| Formula | Symmetry | Case | Functional | Remark | Highest Γ-point phonon frequency [cm-1] |
|---|---|---|---|---|---|
| GaMgCaSr | F-43m | - | HSE06 | without LO-TO splitting | 186 |
| MoYN3 | Ama2 | - | GGA-PBEsol | without LO-TO splitting | 915 |
| NiCuBa2Ge6 | Amm2 | pressure: 8 GPa | MACE-MPA-0 (machine-learned potential) | without LO-TO splitting | 248 |
| Ga4HgSb4Te | R3m | - | r²SCAN | without LO-TO splitting | 222 |